Relaxed structures from a DFT study of interstitial O near the interface of amorphous HfO2 on amorphous In2O3

They can include metastable forms and reference structures, such as a clean host or a free molecule. Learned potentials proposed many of the starting structures, and made any amorphous part.

A periodic cell (Hf40In52O159, charge +2), relaxed in r2SCAN:
251
Lattice="11 0 0 0 11 0 0 0 26.2338" pbc="T T T"
O 10.898 9.497 0.007
Hf 7.717 8.156 0.233
O 5.841 9.496 0.245
Hf 5.458 5.548 0.268
O 9.526 7.197 0.325
O 10.941 4.585 0.411
O 1.062 0.857 0.533
In 9.827 0.225 0.645
O 3.79 6.524 0.559
O 7.726 0.866 0.741
In 1.727 5.736 0.735
O 2.695 3.711 0.978
O 2.795 9.722 1.102
In 0.744 2.9 1.333
In 5.713 0.379 1.366
In 4.308 8.345 1.459
O 3.772 1.314 1.568
O 6.425 7.289 1.67
O 8.639 9.376 1.685
O 9.887 2.011 1.858
In 10.68 8.387 1.918
In 7.912 2.884 2.007
O 5.531 4.672 2.047
O 1.485 7.375 2.148
In 2.111 0.195 2.424
O 6.077 2.067 2.616
In 4.163 3.125 2.659
O 0.988 4.867 2.859
O 0.152 10.272 3.047
O 8.185 4.723 3.078
O 1.352 2.017 3.246
O 5.561 10.202 3.2
In 7.409 9.191 3.317
In 6.416 5.983 3.426
O 4.21 7.547 3.451
In 10.098 5.404 3.569
In 2.319 6.532 3.845
O 9.976 7.519 3.762
In 10.281 1.488 3.879
O 8.233 1.999 4.068
O 3.474 4.567 4.151
In 6.29 0.99 4.533
O 7.092 7.601 4.518
O 2.633 10.603 4.465
O 4.303 2.043 4.616
In 1.551 3.672 4.6
O 10.406 3.502 4.734
In 4.179 9.107 4.876
O 7.792 10.439 4.94
In 0.735 9.657 5.011
In 8.222 3.648 5.401
O 6.335 5.054 5.391
O 2.171 8.133 5.37
O 9.156 5.543 5.641
O 1.262 5.648 5.561
O 10.665 0.526 5.665
In 8.886 7.572 5.655
In 4.726 3.759 5.796
In 3.14 0.936 6.079
O 6.641 2.438 6.179
O 5.032 10.734 6.163
O 1.782 2.631 6.395
O 10.287 8.967 6.463
In 8.912 10.664 6.619
O 4.55 7.957 6.676
In 10.715 4.949 6.914
In 5.962 6.384 7.08
In 2.559 6.808 7.059
O 7.488 7.925 7.212
O 4.125 5.245 7.255
O 9.581 3.151 7.401
In 0.277 1.655 7.489
O 4.147 2.382 7.457
O 1.838 10.956 7.538
In 5.957 1.429 7.845
In 5.672 9.396 7.869
O 1.499 5.081 8.111
O 7.352 10.828 8.085
O 10.041 6.503 8.209
O 10.05 0.173 8.347
In 2.926 3.689 8.52
In 0.259 9.314 8.454
O 7.218 5.256 8.602
O 1.659 7.768 8.745
O 4.692 0.025 9.026
In 8.259 7.195 9.05
O 5.803 7.777 9.195
O 1.447 2.253 9.316
In 8.596 3.52 9.289
In 2.644 0.458 9.498
O 6.565 2.514 9.556
In 0.551 6.035 9.675
O 9.473 8.896 9.706
O 10.315 4.372 10.026
In 8.628 10.877 9.978
O 3.981 4.263 10.198
In 5.953 4.663 10.173
O 1.126 10.241 10.23
O 9.24 1.871 10.621
In 5.551 0.987 10.848
O 6.671 10.166 10.914
In 0.297 2.872 11.076
O 7.843 7.229 11.182
In 5.9 8.168 11.21
O 3.555 1.24 11.255
O 7.668 4.353 11.368
O 0.141 7.138 11.358
O 1.587 4.812 11.497
In 1.443 8.771 11.525
O 5.488 6.113 11.735
In 9.461 8.298 11.894
In 3.578 5.229 12.096
O 9.016 10.351 12.073
O 2.735 7.305 12.289
In 8.285 2.687 12.437
O 6.656 1.375 12.535
O 0.952 1.623 12.732
O 3.114 9.558 12.714
O 3.699 8.243 12.836
O 10.226 3.71 12.887
In 0.161 5.561 12.929
In 7.557 5.851 12.857
In 3.022 2.196 13.034
O 4.524 3.602 13.131
In 7.162 10.457 13.198
O 6.006 8.733 13.268
O 0.198 9.01 13.261
O 9.402 6.81 13.477
In 10.313 10.868 13.608
O 9.267 1.614 14.006
O 1.675 3.93 14.194
O 7.297 3.669 14.251
O 4.034 5.92 14.251
O 3.656 0.996 14.585
Hf 0.202 2.639 14.563
O 6.524 6.209 14.644
O 8.909 9.401 14.653
In 2.355 10.346 14.701
O 0.756 6.364 14.779
Hf 4.928 7.851 14.838
Hf 5.385 4.277 14.877
O 0.612 0.511 15.121
O 6.98 0.344 15.154
Hf 10.492 7.983 15.157
Hf 2.45 5.471 15.544
Hf 8.013 2.212 15.622
O 1.34 8.783 15.614
O 4.141 9.651 15.621
O 9.763 3.587 15.672
O 6.471 8.429 15.938
O 3.631 3.812 15.959
Hf 5.005 0.58 16.137
O 5.96 2.549 16.233
O 9.267 6.444 16.28
O 3.441 7.175 16.336
O 9.229 0.78 16.547
Hf 8.145 10.022 16.515
O 0.975 2.426 16.576
Hf 7.295 6.759 16.625
O 5.812 5.277 16.779
O 10.101 9.22 16.883
Hf 9.482 4.645 17.326
Hf 0.186 0.748 17.383
O 1.811 5.018 17.397
Hf 2.252 8.413 17.41
O 8.115 3.148 17.504
O 6.274 10.639 17.461
O 3.717 1.037 17.574
Hf 2.637 3.07 17.663
O 1.566 10.329 17.831
O 7.941 8.291 17.873
Hf 6.326 3.898 18.073
O 0.684 7.397 18.107
O 7.76 5.522 18.328
O 4.482 3.313 18.564
O 10.697 4.375 18.803
O 8.534 10.358 18.77
O 1.576 1.608 18.923
Hf 9.966 8.558 18.863
O 10.16 1.5 19.023
O 3.244 8.977 19.132
Hf 6.618 9.618 19.133
Hf 2.992 0.075 19.365
Hf 1.274 5.761 19.413
O 5.891 7.771 19.375
O 2.204 3.83 19.641
O 3.194 6.251 19.577
O 5.009 10.629 19.931
O 9.112 7.138 19.95
Hf 0.309 2.854 20.143
O 6.164 4.428 20.115
Hf 7.184 6.359 20.288
O 10.528 9.859 20.269
Hf 8.997 0.547 20.414
Hf 4.152 3.58 20.541
Hf 4.075 7.638 20.54
O 7.247 1.746 20.571
O 0.554 7.388 20.633
O 3.716 1.619 20.784
O 7.258 10.177 21.036
O 0.353 4.855 21.181
O 1.983 10.666 21.187
O 9.64 2.418 21.329
O 8.489 5.067 21.312
Hf 5.687 0.705 21.557
O 5.511 6.636 21.562
Hf 7.498 3.425 21.837
Hf 0.893 9.04 21.763
Hf 9.951 6.473 21.865
O 1.148 2.399 21.983
O 3.262 4.669 21.96
O 7.841 7.53 22.013
O 2.821 7.992 22.076
O 5.425 2.777 22.159
O 9.36 0.07 22.368
O 10.046 8.47 22.654
O 4.293 10.854 22.717
Hf 2.532 1.005 22.805
Hf 8.088 9.509 22.885
Hf 1.376 4.388 23.022
O 6.506 4.739 23.188
O 0.663 6.392 23.216
Hf 10.28 1.709 23.284
Hf 6.566 6.752 23.442
O 6.816 0.276 23.476
O 8.276 2.738 23.514
Hf 4.482 4.362 23.611
O 6.197 8.785 23.645
O 0.863 0.507 23.795
O 3.028 2.78 23.792
O 1.183 8.957 23.849
O 9.202 6.242 23.919
O 10.819 3.577 24.004
O 4.652 6.378 24.101
Hf 2.653 7.253 24.069
O 2.564 5.183 24.459
Hf 5.054 10.257 24.543
Hf 10.484 7.83 24.723
O 3.174 0.412 24.849
O 8.597 8.98 24.805
O 3.54 8.888 24.929
O 9.388 1.047 25.005
Hf 7.463 1.722 25.091
In 9.41 4.646 25.263
O 5.506 1.117 25.542
O 4.983 3.87 25.52
O 6.933 6.525 25.484
Hf 1.796 10.094 25.536
O 1.267 7.285 25.628
In 3.547 2.244 25.858
O 7.875 3.523 26.152

A periodic cell (Hf40In52O159, charge +1, net moment 1 μB), relaxed in r2SCAN:
251
Lattice="11 0 0 0 11 0 0 0 26.2338" pbc="T T T"
O 10.886 9.492 0.015
Hf 7.711 8.159 0.22
O 5.854 9.48 0.233
Hf 5.549 5.497 0.314
O 9.523 7.155 0.274
O 10.992 4.583 0.403
O 3.874 6.481 0.523
In 9.834 0.235 0.612
O 1.078 0.821 0.553
In 1.795 5.714 0.62
O 7.733 0.875 0.726
O 2.723 3.687 0.982
O 2.818 9.668 1.129
In 5.731 0.347 1.371
In 0.768 2.91 1.4
In 4.361 8.302 1.445
O 3.781 1.272 1.575
O 6.482 7.22 1.654
O 8.666 9.351 1.669
O 9.915 1.984 1.86
In 10.709 8.342 1.922
In 7.935 2.856 2.026
O 5.56 4.62 2.085
O 1.489 7.265 2.108
In 2.134 0.146 2.454
O 6.095 2.025 2.615
In 4.182 3.069 2.683
O 1.014 4.752 2.87
O 8.236 4.702 3.041
O 0.2 10.191 3.078
O 5.62 10.136 3.181
O 1.374 1.946 3.271
In 7.486 9.147 3.334
In 6.472 5.932 3.446
O 4.26 7.467 3.405
In 10.148 5.33 3.592
O 9.977 7.446 3.727
In 2.357 6.431 3.79
In 10.293 1.393 3.885
O 8.254 1.948 4.044
O 3.489 4.499 4.168
In 6.332 0.923 4.522
O 7.128 7.559 4.517
O 2.688 10.53 4.476
O 4.333 1.975 4.614
In 1.564 3.59 4.645
O 10.42 3.401 4.722
In 4.235 9.018 4.848
O 7.878 10.404 4.934
In 0.804 9.582 5.058
O 2.237 8.027 5.282
In 8.285 3.557 5.441
O 6.393 4.979 5.386
O 1.244 5.573 5.534
O 9.211 5.464 5.649
O 10.695 0.439 5.673
In 8.937 7.492 5.65
In 4.781 3.683 5.795
In 3.197 0.842 6.1
O 5.111 10.663 6.125
O 6.683 2.364 6.156
O 1.821 2.513 6.41
O 10.353 8.855 6.464
O 4.612 7.876 6.627
In 8.982 10.52 6.652
In 10.733 4.892 6.979
In 2.615 6.68 6.968
In 6.008 6.296 7.104
O 4.17 5.156 7.234
O 7.559 7.857 7.189
O 4.208 2.297 7.43
O 9.619 3.049 7.374
In 0.318 1.534 7.498
O 1.867 10.817 7.525
In 6 1.298 7.776
In 5.733 9.268 7.857
O 1.555 4.944 8.076
O 7.4 10.714 8.075
O 10.048 6.408 8.289
O 10.121 0.051 8.385
In 2.947 3.537 8.525
O 7.269 5.107 8.542
O 1.674 7.625 8.541
In 0.335 9.19 8.552
O 4.692 10.892 8.921
In 8.229 7.101 9.079
O 5.915 7.585 9.114
O 1.508 2.061 9.322
In 8.688 3.429 9.278
In 2.643 0.216 9.524
O 6.632 2.339 9.499
In 0.694 5.985 9.653
O 9.497 8.827 9.67
O 10.456 4.252 9.937
In 8.608 10.764 9.99
In 6.017 4.439 10.101
O 4.049 4.039 10.184
O 1.333 9.877 10.383
O 9.294 1.73 10.596
In 5.568 0.82 10.717
O 6.6 9.976 10.838
In 0.352 2.747 11.043
O 7.811 4.21 11.223
O 7.866 7.245 11.191
In 5.625 7.94 11.159
O 3.602 0.97 11.261
O 0.376 7.106 11.35
O 3.521 7.387 11.317
O 1.678 4.683 11.381
O 5.692 5.822 11.699
In 9.629 8.24 11.745
In 3.625 5.345 11.916
In 1.907 8.54 11.889
O 8.889 10.225 12.134
O 6.599 1.27 12.433
In 8.265 2.54 12.363
In 7.617 5.747 12.714
O 1.064 1.658 12.763
O 10.201 3.615 12.789
In 0.238 5.415 12.762
In 3.124 2.102 12.918
O 4.368 3.684 13.15
In 6.966 10.318 13.092
O 5.736 8.659 13.192
O 0.129 8.997 13.21
O 9.482 6.663 13.339
O 2.997 9.054 13.614
In 10.151 10.741 13.712
O 9.237 1.572 13.983
O 7.174 3.541 14.093
O 1.486 4.068 14.176
O 3.989 6.066 14.192
O 1.032 6.674 14.261
Hf 0.14 2.647 14.519
O 3.682 0.98 14.582
O 6.708 6.044 14.566
Hf 4.454 8.078 14.722
Hf 5.36 4.353 14.8
O 8.916 9.253 14.829
Hf 10.411 7.719 14.904
In 2.196 10.458 14.851
O 6.909 0.309 15.092
O 0.481 0.554 15.146
Hf 2.349 5.524 15.415
Hf 7.94 2.292 15.563
O 9.646 3.621 15.557
O 6.062 8.389 15.897
O 0.888 8.854 15.857
O 3.519 3.923 15.955
O 9.211 6.526 16.144
O 3.783 9.768 16.109
Hf 4.948 0.627 16.16
O 5.892 2.62 16.206
O 3.144 7.247 16.271
Hf 7.136 6.852 16.429
Hf 8.126 10.159 16.515
O 9.13 0.916 16.555
O 0.934 2.492 16.565
O 0.531 5.392 16.569
O 5.692 5.373 16.704
O 10.258 9.758 17.127
Hf 9.513 4.765 17.215
Hf 0.104 0.795 17.421
O 8.067 3.278 17.422
O 6.267 10.724 17.448
O 1.676 5.157 17.456
Hf 2.264 8.578 17.468
O 3.703 1.227 17.609
Hf 2.63 3.042 17.645
O 7.976 8.412 17.678
O 1.652 10.5 17.827
Hf 6.297 4.027 18.001
O 7.691 5.667 18.218
O 0.666 7.578 18.281
O 4.434 3.498 18.541
O 8.478 10.425 18.813
O 10.603 4.497 18.851
Hf 9.948 8.668 18.891
O 10.093 1.585 19.039
O 1.513 1.681 18.957
Hf 6.575 9.699 19.12
O 3.209 9.057 19.219
Hf 2.957 0.171 19.397
O 5.879 7.855 19.35
Hf 1.167 5.893 19.522
O 2.148 3.931 19.594
O 3.123 6.322 19.585
O 9.086 7.215 19.928
O 4.994 10.754 19.892
Hf 0.254 2.959 20.126
O 6.175 4.486 20.073
Hf 7.185 6.409 20.202
O 10.504 9.938 20.306
Hf 8.94 0.638 20.438
Hf 4.111 3.694 20.514
Hf 4.058 7.677 20.548
O 7.212 1.82 20.585
O 3.686 1.73 20.762
O 0.512 7.452 20.773
O 7.201 10.251 21.045
O 0.305 4.934 21.233
O 1.963 10.757 21.195
O 9.595 2.509 21.337
O 8.447 5.155 21.311
Hf 5.647 0.793 21.548
O 5.517 6.657 21.501
Hf 7.463 3.507 21.832
Hf 0.868 9.143 21.806
Hf 9.887 6.561 21.909
O 1.109 2.492 21.986
O 3.203 4.732 21.972
O 7.827 7.614 21.999
O 5.384 2.867 22.142
O 2.809 8.066 22.071
O 9.31 0.148 22.375
O 10.022 8.558 22.695
O 4.262 10.935 22.712
Hf 2.482 1.081 22.82
Hf 8.054 9.573 22.895
Hf 1.33 4.444 23.057
O 6.477 4.786 23.2
Hf 10.238 1.794 23.279
O 0.617 6.447 23.289
Hf 6.537 6.8 23.395
O 6.783 0.332 23.49
O 8.216 2.773 23.503
Hf 4.455 4.41 23.61
O 6.167 8.835 23.617
O 0.809 0.571 23.755
O 2.993 2.834 23.815
O 9.159 6.297 23.914
O 1.189 9.027 23.856
O 10.756 3.654 24.016
O 4.599 6.439 23.976
Hf 2.653 7.309 24.047
O 2.531 5.235 24.51
Hf 5.038 10.303 24.524
Hf 10.487 7.877 24.727
O 8.575 9.03 24.815
O 3.135 0.429 24.852
O 3.556 8.914 24.926
O 9.37 1.119 25.007
Hf 7.442 1.778 25.098
In 9.402 4.759 25.338
O 6.894 6.563 25.437
O 4.99 3.884 25.498
O 5.491 1.131 25.562
O 1.306 7.384 25.641
Hf 1.814 10.076 25.598
In 3.553 2.243 25.87
O 7.848 3.591 26.175

A periodic cell (Hf40In52O159, charge +1, net moment 1 μB), relaxed in r2SCAN:
251
Lattice="11 0 0 0 11 0 0 0 26.2338" pbc="T T T"
O 10.88 9.491 0
Hf 7.728 8.133 0.196
Hf 5.658 5.429 0.322
O 9.537 7.143 0.252
O 5.841 9.449 0.272
O 10.997 4.574 0.411
In 1.842 5.672 0.494
O 3.953 6.389 0.518
In 9.831 0.234 0.627
O 1.06 0.822 0.579
O 7.725 0.891 0.745
O 2.724 3.662 0.995
O 2.785 9.652 1.116
In 5.727 0.325 1.393
In 0.761 2.902 1.414
In 4.302 8.255 1.352
O 3.78 1.253 1.596
O 6.57 7.133 1.628
O 8.677 9.348 1.645
O 9.905 1.985 1.907
In 10.747 8.295 1.861
In 7.92 2.849 2.046
O 1.53 7.189 2.038
O 5.621 4.563 2.109
In 2.122 0.127 2.451
O 6.103 1.987 2.661
In 4.203 3.045 2.689
O 1.003 4.703 2.912
O 0.221 10.127 3.059
O 8.23 4.657 3.186
O 5.633 10.152 3.242
O 1.357 1.919 3.3
In 7.503 9.171 3.304
O 4.308 7.451 3.353
In 6.417 5.964 3.455
In 10.168 5.324 3.627
In 2.392 6.391 3.734
O 10.017 7.433 3.708
In 10.292 1.414 3.937
O 8.258 1.94 4.092
O 3.518 4.497 4.156
O 7.124 7.591 4.499
O 2.691 10.52 4.506
In 6.346 0.913 4.576
O 4.332 1.98 4.65
In 1.602 3.563 4.648
O 10.435 3.411 4.837
In 4.269 9.017 4.812
O 7.913 10.378 4.945
In 0.8 9.524 5.017
O 2.271 7.994 5.218
In 8.236 3.635 5.38
O 6.385 5.024 5.413
O 1.291 5.553 5.549
In 8.924 7.517 5.598
O 10.733 0.408 5.693
O 9.247 5.499 5.728
In 4.798 3.687 5.813
In 3.206 0.833 6.129
O 6.69 2.403 6.199
O 5.117 10.675 6.164
O 1.837 2.524 6.438
O 10.381 8.814 6.478
O 4.63 7.896 6.623
In 9.013 10.494 6.662
In 10.802 4.806 6.948
In 2.633 6.689 6.924
O 4.169 5.168 7.231
In 6.014 6.313 7.157
O 7.619 7.822 7.213
In 0.327 1.547 7.525
O 4.218 2.3 7.466
O 9.683 3.048 7.491
O 1.888 10.87 7.626
In 6.021 1.342 7.85
In 5.718 9.308 7.881
O 1.561 4.958 8.122
O 7.413 10.734 8.06
O 10.128 0.06 8.402
In 2.987 3.574 8.537
O 10.057 6.171 8.487
O 1.657 7.65 8.482
O 7.257 5.13 8.608
In 0.407 9.282 8.595
O 4.709 10.923 8.995
In 8.223 7.131 9.137
O 5.927 7.619 9.122
In 8.659 3.478 9.31
O 1.485 2.155 9.359
In 2.667 0.325 9.605
O 6.638 2.35 9.589
O 9.565 8.792 9.649
In 0.902 6.059 9.738
O 10.341 4.53 10.028
In 8.622 10.766 9.968
O 4.031 4.19 10.184
In 6.019 4.456 10.199
O 1.372 9.946 10.445
O 9.37 1.829 10.601
In 5.597 0.763 10.838
O 6.69 9.959 10.81
In 0.338 2.883 11.037
O 7.924 7.298 11.223
In 5.656 7.978 11.185
O 3.626 1.12 11.305
O 7.821 4.247 11.285
O 3.522 7.393 11.281
O 1.663 4.713 11.422
O 0.46 7.182 11.389
O 5.742 5.884 11.749
In 9.7 8.276 11.801
In 1.973 8.598 11.945
In 3.661 5.402 11.995
O 9.044 10.305 12.021
In 8.265 2.57 12.403
O 6.734 1.162 12.476
O 0.989 1.637 12.71
O 10.223 3.681 12.787
In 0.216 5.498 12.841
In 7.705 5.839 12.756
In 3.072 2.206 13
O 4.429 3.71 13.111
O 5.829 8.67 13.183
In 7.201 10.245 13.223
In 10.518 0.062 13.261
O 0.175 9.105 13.276
O 9.576 6.79 13.41
O 3.156 9.187 13.536
O 9.281 1.6 13.991
O 7.192 3.486 14.119
O 1.46 6.729 14.077
O 1.541 4.035 14.199
O 4.13 6.084 14.214
O 3.656 1.059 14.609
Hf 0.124 2.706 14.597
O 6.834 6.001 14.616
Hf 4.508 8.148 14.73
O 8.693 9.331 14.664
Hf 5.42 4.36 14.8
In 2.242 10.489 14.848
O 6.888 0.394 15.139
O 0.496 0.602 15.11
Hf 10.384 8.15 15.149
O 0.55 6.349 15.218
Hf 2.498 5.516 15.524
Hf 7.939 2.252 15.596
O 9.672 3.698 15.607
O 1.183 8.878 15.692
O 6.159 8.457 15.829
O 3.6 3.864 15.907
O 3.857 9.802 16.088
Hf 4.928 0.669 16.197
O 5.915 2.643 16.255
O 9.214 6.613 16.3
O 3.335 7.237 16.323
Hf 7.137 6.874 16.461
Hf 8.055 10.133 16.486
O 9.134 0.878 16.575
O 0.887 2.506 16.587
O 5.689 5.386 16.706
O 10.025 9.412 16.869
Hf 9.399 4.794 17.268
Hf 0.084 0.823 17.391
O 8.052 3.281 17.448
O 1.814 5.088 17.402
Hf 2.243 8.556 17.373
O 6.243 10.759 17.482
O 3.667 1.205 17.634
Hf 2.572 3.158 17.66
O 7.824 8.422 17.757
O 1.508 10.461 17.842
Hf 6.248 4.019 18
O 0.648 7.525 18.135
O 7.648 5.648 18.245
O 4.402 3.484 18.55
O 10.619 4.487 18.763
Hf 9.9 8.645 18.794
O 8.481 10.42 18.804
O 1.488 1.709 18.936
O 10.074 1.59 19.036
Hf 6.572 9.697 19.121
O 3.144 9.069 19.181
O 5.839 7.858 19.349
Hf 2.917 0.179 19.36
Hf 1.221 5.851 19.363
O 3.159 6.288 19.589
O 2.13 3.91 19.655
O 9.059 7.219 19.894
O 4.951 10.716 19.914
Hf 0.231 2.958 20.131
O 6.143 4.481 20.085
Hf 7.147 6.418 20.21
O 10.499 9.909 20.231
Hf 8.941 0.617 20.425
Hf 4.094 3.692 20.522
Hf 4.033 7.711 20.491
O 7.203 1.808 20.59
O 0.521 7.422 20.655
O 3.679 1.719 20.765
O 7.19 10.251 21.054
O 0.281 4.918 21.183
O 1.927 10.774 21.198
O 9.576 2.503 21.346
O 8.435 5.146 21.279
Hf 5.617 0.79 21.525
O 5.482 6.679 21.49
Hf 0.853 9.111 21.711
Hf 7.455 3.501 21.827
Hf 9.91 6.538 21.827
O 1.087 2.476 21.989
O 3.196 4.728 21.991
O 7.807 7.601 21.991
O 2.799 8.094 22.032
O 5.373 2.862 22.15
O 9.332 0.13 22.371
O 10.024 8.531 22.628
O 4.261 10.939 22.731
Hf 2.463 1.067 22.819
Hf 8.057 9.562 22.877
Hf 1.322 4.447 23.015
O 6.462 4.795 23.188
O 0.672 6.466 23.203
Hf 10.231 1.794 23.287
Hf 6.474 6.816 23.359
O 6.795 0.333 23.525
O 8.208 2.796 23.524
Hf 4.447 4.395 23.613
O 6.169 8.845 23.634
O 0.81 0.607 23.825
O 2.996 2.819 23.815
O 1.171 9.049 23.803
O 9.242 6.279 23.886
O 4.554 6.439 23.937
O 10.762 3.659 24.009
Hf 2.635 7.318 23.977
O 2.5 5.227 24.52
Hf 5.034 10.308 24.527
Hf 10.49 7.872 24.665
O 8.599 9.012 24.789
O 3.138 0.419 24.866
O 3.543 8.901 24.92
O 9.357 1.137 25.029
Hf 7.428 1.774 25.096
In 9.41 4.755 25.327
O 6.904 6.559 25.39
O 5 3.856 25.498
O 5.486 1.113 25.593
O 1.304 7.394 25.596
Hf 1.788 10.072 25.555
In 3.545 2.228 25.872
O 7.814 3.644 26.213

A periodic cell (Hf40In52O159), relaxed in r2SCAN:
251
Lattice="11 0 0 0 11 0 0 0 26.2338" pbc="T T T"
O 10.883 9.486 0
Hf 7.724 8.132 0.208
Hf 5.596 5.463 0.328
O 9.533 7.146 0.266
O 5.839 9.459 0.257
O 10.994 4.575 0.396
In 1.819 5.691 0.542
O 3.908 6.435 0.519
In 9.84 0.228 0.628
O 1.064 0.829 0.56
O 7.731 0.868 0.743
O 2.723 3.673 0.985
O 2.793 9.666 1.104
In 5.726 0.334 1.387
In 0.761 2.911 1.407
In 4.316 8.279 1.399
O 3.779 1.264 1.587
O 6.512 7.172 1.639
O 8.665 9.336 1.66
O 9.902 1.986 1.884
In 10.726 8.312 1.883
In 7.921 2.856 2.039
O 5.585 4.59 2.106
O 1.514 7.229 2.06
In 2.118 0.143 2.436
O 6.095 2.004 2.64
In 4.184 3.058 2.691
O 1.004 4.737 2.886
O 8.247 4.708 3.039
O 0.197 10.172 3.046
O 5.618 10.153 3.221
O 1.366 1.944 3.281
In 7.483 9.167 3.323
In 6.488 5.932 3.449
O 4.258 7.485 3.38
In 10.149 5.332 3.604
O 10.032 7.454 3.735
In 2.36 6.425 3.767
In 10.284 1.425 3.908
O 8.243 1.98 4.086
O 3.496 4.502 4.163
O 7.155 7.567 4.497
O 2.671 10.546 4.486
In 6.329 0.932 4.566
O 4.335 1.986 4.642
In 1.571 3.595 4.649
O 10.424 3.414 4.769
In 4.228 9.035 4.833
O 7.885 10.415 4.932
In 0.781 9.569 5.014
O 2.233 8.032 5.257
O 6.401 4.995 5.406
In 8.277 3.576 5.488
O 1.262 5.581 5.542
In 8.95 7.512 5.645
O 10.706 0.452 5.678
O 9.213 5.483 5.654
In 4.786 3.698 5.809
In 3.19 0.852 6.122
O 6.678 2.373 6.214
O 5.084 10.671 6.154
O 1.825 2.538 6.423
O 10.361 8.882 6.461
O 4.605 7.899 6.624
In 8.981 10.54 6.654
In 10.746 4.916 6.979
In 2.611 6.716 6.967
In 6.004 6.324 7.134
O 4.162 5.182 7.22
O 7.569 7.879 7.178
O 9.62 3.089 7.414
In 0.315 1.576 7.513
O 4.197 2.319 7.462
O 1.871 10.877 7.592
In 5.993 1.355 7.879
In 5.71 9.315 7.867
O 1.553 4.998 8.102
O 7.391 10.75 8.066
O 10.062 6.436 8.274
O 10.109 0.097 8.384
In 2.959 3.6 8.535
O 1.684 7.681 8.55
In 0.372 9.271 8.55
O 7.269 5.132 8.574
O 4.696 10.935 9.008
In 8.254 7.144 9.068
O 5.924 7.626 9.1
O 1.492 2.149 9.341
In 8.69 3.486 9.32
In 2.655 0.337 9.585
O 6.614 2.368 9.607
In 0.686 6.048 9.668
O 9.548 8.85 9.661
O 10.442 4.346 9.981
In 8.602 10.794 9.982
O 4.044 4.2 10.161
In 6.034 4.479 10.172
O 1.335 9.973 10.408
O 9.313 1.788 10.613
O 6.666 10.005 10.836
In 5.561 0.809 10.872
In 0.339 2.841 11.07
O 7.9 7.282 11.167
In 5.692 7.995 11.158
O 3.581 1.14 11.324
O 7.834 4.268 11.274
O 3.58 7.433 11.267
O 0.46 7.142 11.399
O 1.677 4.698 11.49
O 5.73 5.884 11.747
In 9.678 8.256 11.753
In 1.985 8.598 11.825
In 3.646 5.407 11.943
O 9.014 10.266 12.059
In 8.272 2.592 12.403
O 6.717 1.202 12.507
O 0.939 1.574 12.732
O 10.217 3.664 12.849
In 7.648 5.84 12.767
In 0.221 5.474 12.862
In 3.01 2.249 13.031
O 4.446 3.695 13.108
O 5.833 8.686 13.184
O 0.207 9.039 13.243
In 7.187 10.274 13.234
O 9.505 6.784 13.335
In 10.45 10.983 13.344
O 3.079 9.113 13.524
O 9.248 1.593 14.005
O 7.213 3.597 14.124
O 3.952 6.08 14.132
O 1.586 3.925 14.2
O 3.643 1.026 14.582
Hf 0.108 2.66 14.614
O 6.67 6.094 14.617
O 0.809 6.446 14.614
Hf 4.468 8.104 14.65
O 8.823 9.351 14.732
Hf 5.363 4.353 14.793
In 2.213 10.46 14.822
Hf 10.488 8.002 15.004
O 6.914 0.397 15.138
O 0.476 0.555 15.121
Hf 2.405 5.513 15.509
Hf 7.92 2.285 15.581
O 9.687 3.7 15.645
O 1.154 8.829 15.726
O 3.564 3.87 15.907
O 8.984 6.483 15.941
O 6.032 8.478 15.859
O 3.822 9.789 16.056
Hf 4.922 0.643 16.168
O 5.889 2.656 16.204
O 3.323 7.202 16.28
Hf 6.954 6.917 16.496
Hf 8.147 10.193 16.511
O 9.124 0.979 16.587
O 0.893 2.448 16.588
O 5.603 5.381 16.737
O 10.074 6.837 16.941
O 10.153 9.737 17.058
Hf 9.39 4.758 17.309
Hf 0.074 0.727 17.416
O 1.729 5.088 17.365
Hf 2.341 8.59 17.365
O 6.246 10.731 17.447
O 8.016 3.263 17.471
O 3.694 1.214 17.61
Hf 2.552 3.13 17.634
O 7.944 8.403 17.637
O 1.636 10.474 17.827
Hf 6.224 4.018 18.001
O 7.652 5.663 18.215
O 0.809 7.604 18.266
O 4.392 3.458 18.548
Hf 9.949 8.601 18.743
O 10.607 4.437 18.799
O 8.41 10.417 18.834
O 1.505 1.68 18.953
O 10.091 1.533 19.059
Hf 6.545 9.699 19.107
O 3.265 9.063 19.175
O 5.884 7.815 19.281
Hf 2.949 0.18 19.361
Hf 1.227 5.833 19.378
O 2.129 3.897 19.631
O 3.179 6.239 19.601
O 9.068 7.206 19.903
O 4.992 10.78 19.889
Hf 0.244 2.921 20.137
O 6.146 4.474 20.074
Hf 7.176 6.407 20.211
O 10.505 9.861 20.218
Hf 8.94 0.583 20.431
Hf 4.091 3.681 20.516
Hf 4.05 7.672 20.495
O 7.218 1.79 20.603
O 0.533 7.371 20.712
O 3.668 1.718 20.794
O 7.163 10.215 21.072
O 0.298 4.888 21.197
O 1.946 10.739 21.188
O 8.451 5.118 21.271
O 9.586 2.476 21.352
Hf 5.637 0.783 21.546
O 5.515 6.691 21.486
Hf 0.848 9.091 21.709
Hf 7.469 3.481 21.828
Hf 9.915 6.517 21.838
O 1.097 2.45 21.995
O 3.202 4.715 21.989
O 7.824 7.576 22.001
O 2.808 8.055 22.024
O 5.387 2.852 22.149
O 9.339 0.097 22.371
O 10.026 8.512 22.641
O 4.269 10.909 22.721
Hf 2.48 1.046 22.809
Hf 8.058 9.539 22.876
Hf 1.328 4.425 23.027
O 6.473 4.782 23.181
O 0.65 6.429 23.24
Hf 10.242 1.765 23.284
Hf 6.504 6.796 23.38
O 6.795 0.317 23.52
O 8.218 2.772 23.52
Hf 4.455 4.384 23.612
O 6.175 8.823 23.642
O 0.823 0.572 23.812
O 3.004 2.805 23.811
O 1.175 9.019 23.799
O 9.212 6.262 23.896
O 4.574 6.425 23.943
O 10.768 3.627 24.013
Hf 2.64 7.298 23.987
O 2.515 5.216 24.515
Hf 5.04 10.291 24.531
Hf 10.488 7.852 24.677
O 8.592 8.995 24.795
O 3.147 0.411 24.858
O 3.542 8.894 24.904
O 9.366 1.103 25.019
Hf 7.44 1.753 25.1
In 9.405 4.724 25.316
O 6.901 6.543 25.416
O 4.994 3.868 25.504
Hf 1.792 10.064 25.544
O 5.49 1.116 25.583
O 1.305 7.385 25.603
In 3.545 2.227 25.869
O 7.835 3.592 26.188
